Calculations on Li2Mn3GaO8 (R-3m) (under 16 GPa pressure) with DFT (PBEsol) yield a net spin moment of 0.57 μ_B/atom.
Calculations on Co2AgCu2 (R-3m) with DFT-LDA yield a net spin moment of 0.64 μ_B/atom.